When the reaction SiIOH* → SiOH* + I* on Si-terminated Mo5Si3(110) is calculated with optB88-vdW//rev-vdW-DF2 (remark: not checked against measurements), the ΔEr (each adsorbed species calculated separately) is -0.60 eV.
We ran rev-vdW-DF2 on the reaction Ru(CH3C(O)CHC(CH2)O)(acac)(CO)2* → Ru(acac)(CO)2* + CH3C(O)CHC(CH2)O* on Al/Ru-terminated RuAl(110) (acac: acetylacetonate) (remark: this method puts whole depositions too far uphill) and found that its ΔEr (each adsorbed species calculated separately) is -0.60 eV.
We ran RPBE//rev-vdW-DF2 on the elementary step SiH₃CH₃* → CH₃* + SiH₃* on NiSi(111) (Ni/Si termination) precovered with 8.6 CO per nm² (surface cell area 1.16 nm²) (remark: not checked against measurements; the surface itself rearranges; the layer rearranges into a higher form than its reference, and a lower one may exist) and found that its ΔEr (each adsorbed species calculated separately) is -0.03 eV.
When the reaction CH3CCHCCH* → CH2CCHCCH* + H* on Al-terminated NiAl(100) is calculated with RPBE//rev-vdW-DF2 (remark: not checked against measurements), the ΔEr (each adsorbed species calculated separately) is 0.13 eV.